First-principles data

* low quartz (SiO2), O-site C, charge 0, spin 1, about C1 symmetry, nucleus: O with 2 Si at 1.61 to 1.62 Å, 2.79 Å from the atom with the most spin: hybrid DFT (HSE06) principal ¹⁷O hyperfine value (smallest in size) -0.33 MHz, principal ¹⁷O hyperfine value (middle in size) 0.67 MHz, principal ¹⁷O hyperfine value (largest in size) -6.36 MHz, core-polarization part of the isotropic ¹⁷O hyperfine coupling 1.94 MHz